{"formula": "amorphous InGaZnO4", "case": "O atom (of a hydroxyl; neighbours Zn at 1.91 Å (which has 4 O), Ga at 2.13 Å (5 O), In at 2.31 Å (6 O); H at 0.979 Å; 0.98 Å from the defect) at interstitial H (charge +1; as a hydroxyl; nearest metals Zn at 2.2 Å, In at 2.5 Å, In at 2.6 Å, Ga at 2.6 Å and In at 2.7 Å), 1 eV broadening, energy scale calibrated to ZnO's measured peak", "xc": "LAK with a full core hole on r2SCAN geometries", "remark": "not checked against measurements; a learned potential made the glass", "peak cross-section of the O K-edge absorption (the only peak) [Mb]": 1.56}
{"formula": "Pca2_1 HfO₂ (111) slab in vacuum (5 cation layers)", "case": "polar along c, each face carrying 1 NH₃ per 45 Å² surface cell", "xc": "r2SCAN+rVV10", "remark": "not checked against measurements", "spacing between cation layers 1 and 2 (counted from the polarization's positive face) [Å]": 2.933, "spacing between cation layers 2 and 3 (counted from the polarization's positive face) [Å]": 2.959, "spacing between cation layers 3 and 4 (counted from the polarization's positive face) [Å]": 2.961, "spacing between cation layers 4 and 5 (counted from the polarization's positive face) [Å]": 2.947}
{"formula": "diamond cubic Si", "sg": "Fd3̄m", "case": "substitutional tin, uncharged defects at 1E20/cm3, 300 K, relaxation-time approx.", "xc": "r2SCAN + T-matrix and Boltzmann transport", "remark": "this method missed its lab check", "phonon frequency (below which 50% of the heat is carried) [THz]": 1.7, "phonon mean free path (below which 50% of the heat is carried) [nm]": 580}
{"formula": "α-cristobalite SiO2(101) with 4.9 single silanols per nm²", "case": "etch step (*O)3Si(OCH3) + HCl(g) → (*O)2SiCl(OCH3) + *OH (HCl breaking the Si-O back bond), 1.63 nm² cell", "xc": "r2SCAN+rVV10", "calculated gap of the thin slab with its surface states (before the step) [eV]": 6.26, "calculated gap of the thin slab with its surface states (at the transition state) [eV]": 5.72, "calculated gap of the thin slab with its surface states (with the products adsorbed) [eV]": 6.00}
{"formula": "β-Ga2O3", "sg": "C2/m", "case": "C on O's site next to N on O's site, charge +3, at a 3-fold site of O, C1 symmetry", "xc": "RPBE at r2SCAN's lattice", "remark": "the structure may be metastable in r2SCAN", "bond length C-N (at the defect) [Å]": 1.300}
{"formula": "H-transfer step from adsorbed CH₂C(C)C(CH₂)CH₂ to the Ru(101̄5) surface, CH₂C(C)C(CH₂)CH₂* → CH₂C(C)C(CH)CH₂* + H*", "xc": "rev-vdW-DF2", "remark": "not checked against measurements", "reaction energy (each species adsorbed separately) [eV]": -0.22}
{"formula": "(101̄1) Si₃N₄ surface", "sg": "P6₃/m", "case": "β-Si3N4-type structure, 15.9 Å slab, relaxed in the 1×1 cell, cut between atomic planes 0.26 Å apart, with N outermost on both sides, for the N atom 0.80 Å below the outermost atom", "xc": "r2SCAN meta-GGA", "remark": "may depend on the slab's thickness", "outward displacement from the bulk site [Å]": 0.18, "lateral displacement from the bulk site [Å]": 0.13, "Bader charge [e]": -2.28, "shortest N-Si distance [Å]": 1.679}